First-principles data

## amorphous InZnO_x (In/Zn = 2/1), Zn atom (bonded to 3 O and 1 H; to 4 O without the defect; 1.72 Å from the defect) at an O vacancy holding one H (charge +1; as H on metal; the missing O was bonded to 2 In and 2 Zn; nearest metals Zn at 1.8 Å, Zn at 2.0 Å, In at 2.1 Å, In at 3.0 Å and In at 3.7 Å)
LAK on r2SCAN geometries results
remark: such values missed their lab check; a learned potential made the glass; includes a lasting rearrangement of the glass
C_Q (e²qQ/h) of ⁶⁷Zn: 21.1 MHz

## amorphous InZnO_x (In/Zn = 1/5), Zn atom (bonded to 4 O; to 3 O without the defect; 3.05 Å from the defect) at an O vacancy holding one H (charge +1; as H on metal; the missing O was bonded to 1 In and 3 Zn; nearest metals Zn at 2.1 Å, Zn at 2.2 Å, Zn at 2.4 Å, In at 2.4 Å and Zn at 3.1 Å)
r2SCAN results
remark: such values missed their lab check; a learned potential made the glass
C_Q (e²qQ/h) of ⁶⁷Zn: -24.2 MHz
EFG asymmetry parameter η: 0.69

## amorphous In-Ga-Zn oxide (In:Ga:Zn = 1:1:2), Zn atom (bonded to 4 O at 1.89 to 2.09 Å), defect-free, quenched sample 7
LAK on r2SCAN geometries results
remark: such values missed their lab check; a learned potential made the glass
C_Q (e²qQ/h) of ⁶⁷Zn: 30.8 MHz

## amorphous GaZnO_x (Ga/Zn = 1/5), Zn atom (bonded to 4 O; 3.77 Å from the defect) at an O vacancy holding two H (charge +2; as one H on metal and a hydroxyl; the missing O was bonded to 4 Zn; nearest metals Zn at 1.9 Å, Zn at 1.9 Å, Zn at 2.3 Å, Zn at 2.9 Å and Zn at 3.1 Å)
LAK on r2SCAN geometries results
remark: such values missed their lab check; a learned potential made the glass; the sign means little, as η is near 1
C_Q (e²qQ/h) of ⁶⁷Zn: 18.5 MHz

## In-Ga-Zn oxide (amorphous, 2:1:3 metal atomic ratio), Zn atom (bonded to 4 O; 3.75 Å from the defect) at an O vacancy (charge 0; the missing O was bonded to 3 In and 1 Zn; nearest metals In at 1.7 Å, Zn at 1.9 Å, In at 2.5 Å, In at 2.6 Å and In at 3.2 Å)
r2SCAN results
remark: such values missed their lab check; a learned potential made the glass; includes a lasting rearrangement of the glass
C_Q (e²qQ/h) of ⁶⁷Zn: -22.3 MHz
EFG asymmetry parameter η: 0.22

## amorphous InZnO_x (In/Zn = 1/3), Zn atom (bonded to 4 O; 2.53 Å from the defect) at an O vacancy with one H 3.2 Å away (charge -1; as H on metal; the missing O was bonded to 4 Zn; the metals nearest to the vacant site are Zn at 1.5 Å, Zn at 1.6 Å, Zn at 2.0 Å, Zn at 2.7 Å and Zn at 3.2 Å)
LAK on r2SCAN geometries results
remark: such values missed their lab check; a learned potential made the glass; it may ionize in a larger cell; metals trap two of the electrons, and in HSE06 such forms are almost never as stable as charge +1
C_Q (e²qQ/h) of ⁶⁷Zn: 20.5 MHz

## amorphous GaZnO_x (Ga/Zn = 1/1), Zn atom (bonded to 4 O; 3.58 Å from the defect) at interstitial H (charge -1; as a hydroxyl; nearest metals Zn at 2.4 Å, Zn at 2.5 Å, Ga at 2.6 Å, Ga at 2.7 Å and Zn at 2.7 Å)
r2SCAN results
remark: such values missed their lab check; a learned potential made the glass; metals trap two of the electrons; includes a lasting rearrangement of the glass
C_Q (e²qQ/h) of ⁶⁷Zn: 26.6 MHz
EFG asymmetry parameter η: 0.49

## amorphous InZnO_x (In/Zn = 1/1), Zn atom (bonded to 4 O; 3.29 Å from the defect) at an O vacancy (charge 0; the missing O was bonded to 3 In; nearest metals In at 2.0 Å, In at 2.3 Å, In at 2.6 Å, Zn at 3.2 Å and Zn at 3.3 Å)
LAK on r2SCAN geometries results
remark: such values missed their lab check; a learned potential made the glass; it may ionize in a larger cell; the sign means little, as η is near 1
C_Q (e²qQ/h) of ⁶⁷Zn: 27.4 MHz

## In-Ga-Zn oxide (amorphous, 2:1:2 metal atomic ratio), Zn atom (bonded to 4 O at 1.91 to 2.01 Å), sample 7, generated by quenching, no defect introduced
LAK on r2SCAN geometries results
remark: such values missed their lab check; a learned potential made the glass
C_Q (e²qQ/h) of ⁶⁷Zn: 12.2 MHz

## In-Ga-Zn oxide (amorphous, 4:2:3 metal atomic ratio), Zn atom (bonded to 4 O; 3.85 Å from the defect) at an O vacancy (charge 0; the missing O was bonded to 1 In, 1 Ga and 1 Zn; nearest metals Ga at 1.7 Å, Zn at 1.9 Å, In at 2.4 Å, Zn at 3.0 Å and Zn at 3.5 Å)
HSE06 on r2SCAN geometries results
remark: such values missed their lab check; a learned potential made the glass
C_Q (e²qQ/h) of ⁶⁷Zn: 17.9 MHz

## amorphous InZnO_x (In/Zn = 1/2), Zn atom (bonded to 5 O; 3.60 Å from the defect) at interstitial H (charge -1; as a hydroxyl; nearest metals Zn at 2.4 Å, Zn at 2.5 Å, In at 2.9 Å, Zn at 3.0 Å and In at 3.1 Å)
LAK on r2SCAN geometries results
remark: such values missed their lab check; a learned potential made the glass; it may ionize in a larger cell; metals trap two of the electrons, and in HSE06 such forms are almost never as stable as charge +1; includes a lasting rearrangement of the glass
C_Q (e²qQ/h) of ⁶⁷Zn: -14.7 MHz

## In-Ga-Zn oxide (amorphous, 1:3:2 metal atomic ratio), Zn atom (bonded to 4 O at 1.90 to 2.10 Å), sample 6, generated by quenching, no defect introduced
r2SCAN with semicore states results
remark: such values missed their lab check; a learned potential made the glass
C_Q (e²qQ/h) of ⁶⁷Zn: 25.1 MHz